N₅Ti₄ [I4/m, No. 87] / r2SCAN meta-GGA / E_f -1.73 eV atom⁻¹
KN₄TiZr₂ [R3̄m, No. 166] / r2SCAN meta-GGA / E_f -1.56 eV atom⁻¹
Br₁₂Sc₂Sn₃ [Ia3̄d, No. 230] / r2SCAN+rVV10 / E_f -1.33 eV atom⁻¹
Al₃NiRu₂ [Cmmm, No. 65] / r2SCAN meta-GGA / E_f -0.78 eV atom⁻¹
CuGa₃Ni [P3m1, No. 156] / r2SCAN meta-GGA / E_f -0.26 eV atom⁻¹
GeSi11C12 [P31m] / r2SCAN+rVV10 / E_f -0.26 eV atom⁻¹
CdMgSe₄Zn₂ [I4̄, No. 82] / r2SCAN+rVV10 / E_f -0.95 eV atom⁻¹
Ge₂KLa₄NaTe₃ [P3m1, No. 156] / r2SCAN meta-GGA / E_f -1.33 eV atom⁻¹
Au [P63/mmc] / r2SCAN+rVV10 / E_f 0.10 eV atom⁻¹
Ni₂SiZn₃ [Fd3̄m, No. 227] / r2SCAN meta-GGA / E_f -0.33 eV atom⁻¹
ZnO (zinc oxide) [Cmmm, No. 65] / r2SCAN meta-GGA / E_f -1.52 eV atom⁻¹ [experiment: ZnO (P63mc): formation enthalpy -350.46 kJ/mol (single crystal, 298.15 K, calorimetry)]
TlCa2Mo2ReO12 [I41/a] / r2SCAN meta-GGA / E_f -2.35 eV atom⁻¹
Ir9(NH3)2(AsS)9 [P21] / rev-vdW-DF2 / E_f -0.51 eV atom⁻¹
Cu₅Hg₄Si [Cmmm, No. 65] / r2SCAN meta-GGA / E_f 0.08 eV atom⁻¹
MoO₉TiV₄ [P321, No. 150] / HSE06 hybrid DFT / E_f -2.65 eV atom⁻¹
B₂O₅Th [P3₁21, No. 152] / r2SCAN meta-GGA / E_f -3.20 eV atom⁻¹
C₅Ti₂V₄ [C2/m, No. 12] / r2SCAN meta-GGA / E_f -0.77 eV atom⁻¹
In₂RaTe₄ [I422, No. 97] / r2SCAN+rVV10 / E_f -0.93 eV atom⁻¹
NaCo4Si2 [P4/nmm] / r2SCAN meta-GGA / E_f -0.17 eV atom⁻¹
Ba₄In₃O₁₀Tl [Pma2, No. 28] / r2SCAN meta-GGA / E_f -2.19 eV atom⁻¹
As₆CdO₂₄Ti₄ [P1̄, No. 2] / r2SCAN meta-GGA / E_f -2.00 eV atom⁻¹
S₆TaTi₂Tl [P3̄1m, No. 162] / r2SCAN meta-GGA / E_f -1.32 eV atom⁻¹
Co₅MnPt₄ [P2₁/m, No. 11] / r2SCAN meta-GGA / E_f -0.20 eV atom⁻¹
NaTe₆Tl₈Y [I4/m, No. 87] / r2SCAN+rVV10 / E_f -0.64 eV atom⁻¹